Calculated properties

Compound & System & Method & Remark & ¹⁷O quadrupolar coupling constant C_Q [MHz] \\
\hline
low-density amorphous InGaZnO$_4$ (4.75 g/cm³) & O atom (bonded to 2 In and 1 Zn; 3.81 Å from the defect) at an O vacancy holding one H (charge -1; as H on metal; the missing O was bonded to 2 In and 1 Zn; nearest metals Zn at 1.8 Å, In at 2.3 Å, In at 2.3 Å, Ga at 3.2 Å and Ga at 3.7 Å) & LAK on r²SCAN geometries & such values missed their lab check; a learned potential made the glass; metals trap two of the electrons, and in HSE06 such forms are almost never as stable as charge +1 & 3.72 \\